Calculated properties

solid Mo(C5H8N2)2(C5H7N2)2(NtBu)2 (C5H8N2 has SMILES Cc1cc(C)[nH]n1, C5H7N2 has SMILES Cc1cc(C)[n-]n1), molecular crystal, space group Pc, 2 formula units per primitive cell
functional: rev-vdW-DF2
average Mo-N bond distance: 2.097 Å
closest intermolecular C···H contact: 2.68 Å
shortest intermolecular C···C distance: 3.46 Å
shortest intermolecular H···H distance: 2.34 Å